Calculated properties

a-InZnO (In:Zn = 1:5), O atom (bonded to 4 Zn; 3.54 Å from the defect) at an O vacancy holding one H (charge +1; as H on metal; the missing O was bonded to 4 Zn; nearest metals Zn at 1.9 Å, Zn at 1.9 Å, Zn at 2.1 Å, Zn at 2.6 Å and Zn at 3.2 Å)
functional: r2SCAN meta-GGA
remark: such values missed their lab check; a learned potential made the glass
¹⁷O QCC (C_Q): -3.31 MHz
electric field gradient asymmetry parameter: 0.26

non-crystalline In–Ga–Zn oxide with [In]:[Ga]:[Zn] = 1:1:2, O atom (bonded to 2 In and 2 Zn; to 2 In and 1 Zn without the defect; 3.17 Å from the defect) at an O vacancy holding one H (charge -1; as H on metal; the missing O was bonded to 1 In, 1 Ga and 2 Zn; nearest metals In at 1.6 Å, Ga at 1.6 Å, Zn at 2.5 Å, Ga at 2.9 Å and Zn at 2.9 Å)
functional: r2SCAN meta-GGA
remark: such values missed their lab check; a learned potential made the glass; metals trap two of the electrons, and in HSE06 such forms are almost never as stable as charge +1
¹⁷O QCC (C_Q): -3.10 MHz
electric field gradient asymmetry parameter: 0.63